DFT results

Mo4AlN5 (Cmcm, No. 63)
functional: DFT-r2SCAN
formation energy: -0.46 eV/atom

In2ZnP2Te (Pmn21, No. 31)
functional: r2SCAN+rVV10
compression modulus: 64 GPa

ScWCu2C (R-3m)
functional: DFT-r2SCAN
formation energy: -0.10 eV/atom

In2Co2Si3 (P-3m1, No. 164)
functional: DFT-r2SCAN
volume: 16.2 Å³/atom

AgF2 (P41212, No. 92)
functional: DFT-r2SCAN
net spin moment: 0.00 μB per atom

Fe5Si3 (I4/mcm, No. 140), (110) facet
functional: DFT-r2SCAN
E_surf: 2.04 J/m²

AuSbS3 (Pbcm, No. 57)
functional: r2SCAN+rVV10
volume: 22.7 Å³/atom

NiCdMg3Ca2S7 (R3m, No. 160)
functional: DFT-r2SCAN
volumetric mass density: 3.44 g cm⁻³
cohesive energy of the solid: 4.09 eV/atom

VCu2LiO4 (I-42m, No. 121)
functional: r2SCAN+U+rVV10
volume: 11.1 Å³/atom

Sr2RuO5 (C2)
functional: DFT-r2SCAN
highest magnetic moment on any atom: 0.95 μB
magnetic polarization J: 0.00 T
magnetic energy difference ΔE = E_other − EFM (lowest-energy other order): -23 meV per magnetic atom

VCs8As14O3F (P1, No. 1), (102) facet
functional: r2SCAN+rVV10
remark: perhaps lowered by a distortion
E_surf: 0.20 J/m²

TiCoB4 (Pbam)
functional: DFT-r2SCAN
calculated band gap: 0.00 eV

CuFe2Hf5 (P3m1, No. 156)
functional: DFT-r2SCAN
remark: the magnetic order is undecided
highest magnetic moment on any atom: 2.61 μB
magnetic polarization J: 0.30 T

B1 SrTe
functional: DFT-r2SCAN
volumetric mass density: 4.74 g cm⁻³
formation energy with respect to competing phases: -338 meV per atom
cohesive energy of the solid: 4.07 eV/atom
experimental value: density 4.83 g/cm³ (rock-salt), cohesive energy 660 kJ/mol (heats of formation)

Cr2SnTe5 (R-3m)
functional: r2SCAN+rVV10
volumetric mass density: 6.45 g cm⁻³
formation energy with respect to competing phases: 22 meV per atom
cohesive energy of the solid: 3.27 eV/atom
D(EF): 0.40 per eV per atom

AuZn2SbO6 (Cccm, No. 66)
functional: r2SCAN+rVV10
volumetric mass density: 7.76 g cm⁻³
formation energy with respect to competing phases: 61 meV per atom
cohesive energy of the solid: 3.96 eV/atom